Computed values

When an extra strontium atom in porous organosilicate glass (SiCOH) with a 2:3 methyl-to-Si ratio (charge state +2, averaged over cells) is calculated with r2SCAN meta-GGA (remark: the glass is a bond-switching model), the Bader charge of Sr (at the transition state of migration) is 1.75 e, the net spin moment (at the transition state of migration) is 0.0 μB, the distance from Sr to its nearest atom (at the transition state of migration) is 2.43 Å and the strain energy of the glass (at the transition state of migration) is 1.37 eV.
We ran r2SCAN meta-GGA on an In atom (bonded to 5 O and 1 H; to 6 O without the defect; 2.23 Å from the defect) at an O vacancy holding one H (charge -1; as H on metal; the missing O was bonded to 3 In and 1 Ga; nearest metals In at 2.0 Å, Ga at 2.1 Å, In at 2.2 Å, In at 2.2 Å and Zn at 3.3 Å) in amorphous In-Ga-Zn-O (In:Ga:Zn = 3:1:2) (remark: such values missed their lab check, which had only other elements; a learned potential made the glass; it may ionize in a larger cell; metals trap two of the electrons, and in HSE06 such forms are almost never as stable as charge +1) and found that its quadrupole coupling C_Q of ¹¹⁵In is 201 MHz and its field-gradient asymmetry η is 0.89.
We ran rev-vdW-DF2 on H$_2$O adsorbate on Ir(211) predosed with 1.6 hfac per square nanometre (1.82 nm² cell, hfac: hexafluoroacetylacetonate) (remark: this method missed its lab check on clean surfaces) and found that its adsorption energy (negative if bound) is -1.14 eV.
We ran r2SCAN meta-GGA on a C–Sn defect pair (CO–SnHf) in monoclinic HfO$_2$ (space group P2$_1$/c) (O site in a shell of 4 Hf, mean radius 2.20 Å, charge states -1 and -2 with net moments of 1 μB and 0 μB respectively) (remark: one charge is never the lowest (negative U); the host also self-traps holes; such values missed their lab check) and found that its emission width at 0 K (hole capture at charge -2) is 0.48 eV.
When gaseous Sn(OMe)4 (name: tetramethoxotin) is calculated with G0W0@ωB97X-D3(BJ)//ωB97X-D3(BJ) (remark: not checked against measurements), the binding energy of occupied level 2 (counted from the highest, with levels of like energy grouped) is 11.3 eV, the binding energy of occupied level 3 (counted from the highest, with levels of like energy grouped) is 11.6 eV, the binding energy of occupied level 4 (counted from the highest, with levels of like energy grouped) is 12.4 eV, the binding energy of occupied level 5 (counted from the highest, with levels of like energy grouped) is 14.9 eV, the binding energy of occupied level 6 (counted from the highest, with levels of like energy grouped) is 15.0 eV and the binding energy of occupied level 7 (counted from the highest, with levels of like energy grouped) is 15.5 eV.
We ran HSE06 on r2SCAN geometries on R3m InGaZnO$_4$ with 11.1% of the Zn atoms replaced by Pb (1.4×10²¹ cm⁻³) (Ga and Zn on separate crystal planes, periodically arranged neutral dopants, cell fixed to the undoped r2SCAN one, spin-orbit interaction omitted) (remark: not checked against measurements; one dopant per cell can't show mixed charge states) and found that its number of free carriers per dopant in the host's bands is 0.00.
We ran HSE06 ΔSCF on r2SCAN+rVV10 geometries on a Sb atom (in C2H6NSb; bonded to N, and to 2 O of the surface) of the adsorbed product of the step O-H* + O-Sb(NMe2)2* → (O)2Sb(NMe2)* + HNMe2 (earlier: Sb(NMe2)3 binds at O-H and loses NMe2 as HNMe2) on a-SiO$_2$ functionalized with OH at 4.1 groups/nm² (areal coverage of 0.69 per square nanometer) (remark: not checked against measurements; one small patch, and a learned potential made the glass; the surface is metastable, as it has a lower form; the product may have lower forms; less sure, as electrons probably drifted into a level that the hole pulls down) and found that its core-level Sb 3d5/2 binding-energy shift (relative to Sb bonded to 3 N in gaseous Sb(NMe2)3) is 1.31 eV.
We ran HSE06 on r2SCAN geometries on a Ga atom (bonded to 4 O at 1.82 to 1.89 Å) in amorphous In-Ga-Zn-O (In:Ga:Zn = 1:4:1) (quenched structure 5, no defects) (remark: such values missed their lab check; a learned potential made the glass) and found that its quadrupole coupling C_Q of ⁷¹Ga is -15.6 MHz.